Calculated properties

PBEsol run on trigonal Au3RbNI (P3m1) finished: formation energy = 0.11 eV/atom
PBE run on cubic InS (Fm-3m) finished: elastic constant C44 = 18.26 GPa
PET-OMat-S (machine-learned potential) run on triclinic Pt2FeCuF12 (P-1) finished: lowest optical phonon at the zone centre (negative if imaginary) = 71.33 cm⁻¹
PBEsol run on rhombohedral SbBP2 (R3m), at 4.5 GPa finished: density = 4.916 g/cm³, mean distance to the nearest neighbour = 2.081 Å, mean distance from the Sb site to its 4 nearest neighbours = 2.968 Å
LDA run on cubic Cu3Mg3As4 (P-43m) finished: density of states within about 0.2 eV of the Fermi level = 0.462 states/eV per atom
PBE run on normal spinel Ga2CoO4 finished: hole mass (harmonic mean over directions) = 3.303 m_e, largest spin moment on one atom = 2.538 μB
r2SCAN run on Rh2Bi (Fm-3m) finished: density = 11.76 g/cm³, mean distance to the nearest neighbour = 2.669 Å, lattice constant a = 6.165 Å, mean distance from the Bi site to its 8 nearest neighbours = 2.669 Å
SevenNet-0 (machine-learned potential) run on monoclinic InSc2N3 (C2/c) finished: volume = 12.0 Å³/atom
PBE run on cubic Al2IrLi (Fm-3m), on the lattice of LiIrGa2 (remark: without LO-TO splitting) finished: highest zone-center phonon frequency = 422 cm-1
AM05 run on hexagonal PdNi2 (P-6m2) finished: net magnetic moment = 0.56 μB/atom
PBE run on orthorhombic RuTaO4 (Cmmm) (remark: doubtful: it includes the strain energy of another functional's geometry) finished: formation energy = -1.92 eV/atom
PBEsol run on orthorhombic PbSr2O4 (Pbam), +1.5% uniaxial strain along [100], other dimensions held finished: mean distance to the nearest neighbour = 2.292 Å, shortest distance from Pb to its first shell of neighbours = 2.134 Å, longest distance from Pb to its first shell of neighbours = 2.305 Å
r²SCAN+rVV10 run on trigonal Se (P3121) finished: mean electron effective mass = 0.21 m_e
PBEsol run on TiSiC2 (P63mc), +3.38% shear strain between [1-100] and [0001] finished: hole mass (harmonic mean over directions) = 0.576 m_e
PBE+D3(BJ) run on trigonal SnZrS2Se2 (P3m1), +1% uniaxial strain along [1-100] finished: lattice constant a = 3.745 Å, lattice constant c = 11.77 Å, density = 5.048 g/cm³, mean distance to the nearest neighbour = 2.619 Å, shortest distance from Sn to its first shell of neighbours = 2.601 Å, longest distance from Sn to its first shell of neighbours = 2.703 Å
PBEsol run on orthorhombic W3V (Cmmm) finished: bulk modulus = 290 GPa
PBE run on delafossite PdCoO2 (R-3m), -4.5% uniaxial strain along [1-100] (remark: doubtful) finished: density of states within about 0.2 eV of the Fermi level = 0.150 states/eV per atom
SevenNet-0 (machine-learned potential) run on AlSn (P-6m2) finished: volume = 25.2 Å³/atom
PBE+U run on orthorhombic VLiSiO4 (Cmcm) finished: lattice constant a = 5.517 Å, lattice constant b = 8.285 Å, lattice constant c = 6.202 Å
PBE run on rhombohedral Co7AgO8 (R-3m), +1.5% uniaxial strain along [0001] finished: calculated band gap = 0.00 eV
PBE run on WPt (P4/mmm), -4.5% uniaxial strain along [110], other dimensions held (remark: without LO-TO splitting) finished: highest zone-center phonon frequency = 181 cm-1
r2SCAN run on orthorhombic TiHfSr2O6 (Amm2), +1.2% uniaxial strain along [100] finished: energy relative to the unstrained cell = 1.570 meV/atom, uniaxial stress, positive in tension = 3.334 GPa
PBE run on In4TeSeS2, sheet, +1% uniaxial strain in its plane, at right angles to a shortest lattice vector (remark: doubtful) finished: electron affinity = 4.62 eV
PBE+U run on cubic perovskite ZrPbO3 finished: shear modulus (Hill average) = 77.54 GPa, Young's modulus (Hill average) = 199.5 GPa, elastic constant C11 = 292.3 GPa, elastic constant C12 = 87.69 GPa, elastic constant C44 = 64.33 GPa; vs experiment: C11 180.3 GPa (cubic perovskite, single crystal, paraelectric phase, softened close to the antiferroelectric transition temperature, Brillouin light scattering), C44 62.6 GPa (cubic perovskite, single crystal, paraelectric phase, close to the antiferroelectric transition temperature, Brillouin light scattering)
LDA run on trigonal Cd3SeTe2 (P3m1), -2.4% uniaxial strain along [0001] finished: energy relative to the unstrained cell = 3.247 meV/atom, uniaxial stress, positive in tension = -1.301 GPa
optB88-vdW run on CuGaBr4, sheet, +2% biaxial strain in its plane finished: ionization energy = 5.66 eV
SevenNet-l3i5+D3(BJ) (machine-learned potential) run on Ga8Se5S3 (Cm), -3.6% biaxial strain in the (100) plane, other dimensions held finished: energy relative to the unstrained cell = 27.74 meV/atom, mean in-plane stress, positive in tension = -5.760 GPa
SevenNet-0 (machine-learned potential) run on orthorhombic Sn2PbBaO6 (Pmm2) finished: formation energy = -1.82 eV/atom
PBE run on orthorhombic VZr11O24 (Pmm2), +1% biaxial strain in the (001) plane finished: longest distance from O to its first shell of neighbours = 2.671 Å, strain normal to the (001) plane = -0.591 %
PBEsol run on monoclinic SnBaK2O4 (C2/m), +3.6% biaxial strain in the (100) plane finished: volume = 18.1 Å³/atom
RPBE run on trigonal BiCuAuAg (P3m1) finished: density of states within about 0.2 eV of the Fermi level = 0.410 states/eV per atom, mean Fermi velocity = 7.773 10⁵ m/s
GLLB-SC run on tetragonal SnCu2MgS4 (I-4), +0.75% uniaxial strain along [001] finished: hole mass (harmonic mean over directions) = 0.447 m_e